Simulation summary

When AcIn3 (Pm-3m, #221) is calculated with r2SCAN meta-GGA, the theoretical band gap is 0.00 eV.